Calculated properties

rev-vdW-DF2 predicts that the band of the rock of CH3 bonded to N (mixed with the rock of CH3 bonded to C; the lower in wavenumber of 2 such; 5 modes per cell) at the reacting site after the step Si-H* + Hf(NEtMe)4 → Si-Hf(NEtMe)3* + HNEtMe on hydrogen-terminated silicon (100)-(2×1) with one hydrogen atom at each end of every dimer (1.2 nm² surface cell) (remark: the product may have lower forms) has an intensity-weighted mean harmonic frequency of 1082 cm⁻¹.

r²SCAN+rVV10 predicts that bilayer HfS2 (antiparallel, AbC AcB stacking) (planes listed from the bottom, A/B/C for anions, doped via symmetric top and back gates, Fermi-Dirac smearing of 300 K, coordinates frozen, lower vacuum potential subtracted from upper, both extrapolated to halfway between the outermost atoms) (remark: this method missed its lab check) has a ΔV at ne = 3×10¹³ cm⁻² of 5.2 mV.

transition-state theory with Eckart tunneling on PBE0-D3(BJ)//ωB97X-D3(BJ) gives the insertion SiF4(g) + SiH2(g) → SiH2FSiF3(g) (remark: the same calculation in ωB97M-V missed its lab check on rates; may be far slower at low pressure) a log10(k∞/cm³ molecule⁻¹ s⁻¹) at 100 °C of -13.4, a log10(k∞/cm³ molecule⁻¹ s⁻¹) at 200 °C of -13.3, a log10(k∞/cm³ molecule⁻¹ s⁻¹) at 300 °C of -13.1 and a log10(k∞/cm³ molecule⁻¹ s⁻¹) at 400 °C of -13.0.

harmonic transition-state theory on RPBE//rev-vdW-DF2 predicts that decomposition of adsorbed CHC to adsorbed CH and adsorbed atomic carbon on the Mo(110) surface has a decadic logarithm of the forward rate coefficient in s⁻¹ at 200 °C of 0.0, a decadic logarithm of the forward rate coefficient in s⁻¹ at 300 °C of 2.3, a decadic logarithm of the forward rate coefficient in s⁻¹ at 400 °C of 4.0 and a base-10 logarithm of the per-site reverse rate constant in s⁻¹ at 300 °C and unit coverages of 2.4.

rev-vdW-DF2 predicts that decomposition of adsorbed CCO to adsorbed CO and adsorbed atomic carbon on the Rh(211) surface (remark: this method missed its lab check) has a barrier height from the adsorbed reactant to the transition state of 0.45 eV.

DFT-r2SCAN gives the anti-phase boundary on the (110) plane in zinc sulphide (space group F-43m, no. 216) (with in-plane displacement from the ideal configuration, normal strain ε⊥ = +3%, including work against constant σ⊥) a dilatation normal to the fault plane of 0.168 Å.

RPBE//rev-vdW-DF2 predicts that Rh(C2H4) on Si-terminated MnP-type RhSi(011), axes b < a < c (remark: the same calculation in rev-vdW-DF2 missed its lab check) has an E_form (ref. Rh(s), CH4(g), H2(g)) of 1.93 eV.

rev-vdW-DF2 gives Hf(NEtMe)4 adsorbed on bare NiSi(010), in the setting Pnma, whose b is the shortest axis (coverage 0.44 per nm², intact) (remark: the thin slab distorts; the surface is metastable, as it has a lower form) a d_min(N_ads-Si_surf) of 1.95 Å.

DFT-r2SCAN predicts that an O atom (bonded to 3 In; 3.82 Å from the defect) at an O vacancy holding one H (charge +1; as H on metal; the missing O was bonded to 3 In; nearest metals In at 1.9 Å, In at 2.3 Å, In at 2.4 Å, In at 3.4 Å and In at 4.0 Å) in amorphous In2O3 (remark: such values missed their lab check; a learned potential made the glass) has an oxygen-17 quadrupolar coupling C_Q of 3.79 MHz and an asymmetry ηQ of the quadrupole coupling tensor of 0.38.

r²SCAN with a full core hole gives an O atom (of a hydroxyl; neighbours Ga at 1.88 Å (which has 4 O), In at 2.17 Å (5 O); H at 0.977 Å; 0.98 Å from the defect) at interstitial H (charge +1; as a hydroxyl; nearest metals Ga at 2.3 Å, Zn at 2.5 Å, In at 2.6 Å, Ga at 2.8 Å and Zn at 3.4 Å) in low-density a-InGaZnO4 (ρ = 5.24 g/cm³) (spectral broadening 1 eV, measured ZnO peak used as the energy calibration standard) (remark: not checked against measurements; a learned potential made the glass; includes a lasting rearrangement of the glass) a maximum cross-section σ_max of the 1st of 2 O K-edge absorption peaks of 1.32 Mb and an O K-edge absorption cross section at the 2nd of 2 peaks of 1.15 Mb.

scalar-relativistic r²SCAN predicts that a pair of neutral Ti and Os atoms in vacuum (lowest-energy electronic solution found, head-on encounter, energy as ECM) (remark: not checked against measurements; r2SCAN's free Ti atom has a configuration that isn't the lowest in CCSD(T); lacks spin-orbit coupling, which matters here) has a closest-approach distance at 1 eV of 1.515 Å, a closest-approach distance at 3 eV of 1.477 Å, a closest-approach distance at 10 eV of 1.387 Å, a closest-approach distance at 30 eV of 1.247 Å and a closest-approach distance at 100 eV of 1.043 Å.

a collision-limit estimate on ωB97M(2)//PBE0-D3(BJ) predicts that the gas-phase reaction [LiBr]2 → 2 LiBr (remark: not checked against measurements) has a log10 k∞ (s⁻¹), upper bound, 200 °C of -5.6, a log10 k∞ (s⁻¹), upper bound, 300 °C of -1.8 and a log10 k∞ (s⁻¹), upper bound, 400 °C of 0.9.

DFT (LDA) gives rutile-type TiO2 with 1 substitutional Y on the Ti sublattice and 1 interstitial Li per 8-formula-unit cell (lowest-energy configuration found, relaxed to zero stress, space group P1, parent rutile axes with a ≤ b) (remark: the same calculation in r2SCAN+rVV10 missed its lab check; the cell is polar, so this may be a frozen ferroelectric's response; undoped rutile TiO2 comes out much too soft) a frequency of the a-polarised soft phonon of 198 cm⁻¹, a soft phonon frequency for polarization along b of 198 cm⁻¹, a soft-mode frequency (E ∥ c) of 130 cm⁻¹, a soft-mode fraction of the ionic dielectric constant along a of 0.11, a soft-mode fraction of the ionic dielectric constant along b of 0.19 and a relative contribution of the soft mode to the lattice dielectric constant along c of 0.34.

r²SCAN-D4//PBE0-D3(BJ) gives the gas-phase reaction Sc(Me-amd)3 → Sc(CH3NC(CH2)NCH3)(Me-amd) + HMe-amd (HMe-amd: N,N'-dimethylacetamidine, Me-amd: N,N'-dimethylacetamidinate) (remark: the same calculation in ωB97M-V missed its lab check on main-group barriers; the saddle lies below the separated products) a transition-state enthalpy relative to reactants at 298 K, one step of 152.7 kJ mol⁻¹.

transition-state theory on rev-vdW-DF2//r²SCAN+rVV10 gives MoCl5 adsorbed on a full inhibitor layer of thiophene (bound by thiophene → C4H4S*; 2.7 per nm²), less one molecule per cell, on bare W(110) slab (surface cell area 1.48 nm²) (remark: not checked against measurements; with estimated vibrations) an Arrhenius desorption activation energy of the intact molecule at 400 °C of 3.95 eV, a common logarithm of k_des in s⁻¹ for the molecularly adsorbed species leaving intact at 250 °C of -19.4, a common logarithm of k_des in s⁻¹ for the molecularly adsorbed species leaving intact at 400 °C of -10.9 and a common logarithm of k_des in s⁻¹ for the molecularly adsorbed species leaving intact at 550 °C of -5.5.

transition-state theory on HSE06-D3(BJ)//r²SCAN+rVV10 gives the reaction O-[C3H9Si]* + MoCl5 → O-MoCl4* + [C3H9Si]Cl at a full inhibitor layer of (dimethylamino)trimethylsilane (bound by SiMe3(NMe2) + H* → SiC3H9* + C2H7N; 2.5 per nm²) on OH-terminated amorphous HfO2 (6.7 OH nm⁻²) (lateral cell area 1.19 nm², under 10 Pa of gas) (remark: not checked against measurements; an unconfirmed saddle; one patch of a glass that a learned potential made; other bonds change too; with estimated vibrations) a log10 of the net turnover frequency in s⁻¹ at 250 °C, neglecting competing reactions of -7.1, a log10 of the net turnover frequency in s⁻¹ at 400 °C, neglecting competing reactions of -5.9 and a log10 of the net turnover frequency in s⁻¹ at 550 °C, neglecting competing reactions of -5.2.